DFT results

ωB97M-V//ωB97X-D3(BJ) run on Rh(C2H4)2Cp + HBr → Rh(C2H4)2Br + CpH (gas phase) (remark: this method missed its lab check on transition metals' reaction enthalpies) finished: reaction enthalpy at 298 K = 75.3 kJ/mol, Gibbs energy of reaction at 100 °C and 1 bar = 63.0 kJ/mol, Gibbs energy of reaction at 200 °C and 1 bar = 59.7 kJ/mol, Gibbs energy of reaction at 300 °C and 1 bar = 56.7 kJ/mol, Gibbs energy of reaction at 400 °C and 1 bar = 53.8 kJ/mol